Calculated properties

Compound & Symmetry & System & Functional & Remark & Result \\
\hline
In$_{4}$Al$_{2}$PAs$_{5}$ & P3m1, No. 156 & - & WC & doubtful: it includes the strain energy of another functional's geometry & formation energy per atom -0.28 eV per atom \\
Cr2Ir & Cmcm & +3.38% shear strain between [100] and [010] & r2SCAN+rVV10+SOC & - & density of electronic states g(E) within roughly 0.2 eV on either side of the Fermi level 1.032 states/eV per atom; E$_{strained}$ − E$_{unstrained}$ 6.632 meV per atom; shear stress τ 5.032 GPa \\